Task: estimate the r2SCAN result for an interstitial molybdenum atom (Mo_{i}) in ordered Sc0.125Al0.875N (space group Cm) (alloy with an ordered atomic arrangement).
Answer: distance between Mo and its nearest neighbor N in the -1 charge state 2.19 Å